Calculated properties

Cs2S2O6 in P63mc, (11-20) surface, ending in O over CsSO, from the bulk band edges by r2SCAN -> valence band maximum below the vacuum level 7.04 eV
ordered Zr$_{0.5}$Ti$_{0.5}$O$_2$ in #13, (10$\bar{1}$) slab, outermost layer O, subsurface ZrTiO$_2$, from the bulk band edges by r2SCAN -> valence band maximum below the vacuum level 7.34 eV
NaNiF3 in Pnma, (010) surface, ending in NaF over F, from the bulk band edges by r2SCAN+U -> valence band maximum below the vacuum level 6.61 eV
NaPr$_2$IrO$_6$ in #14, (001) slab, outermost layer 0.5 O (out of 2 O), subsurface PrO, PrO, 2 O, NaIr, 2 O, PrO, PrO, 2 O and NaIr, from the bulk band edges by HSE06 (remark: 4f levels left out) -> valence band maximum below the vacuum level 5.58 eV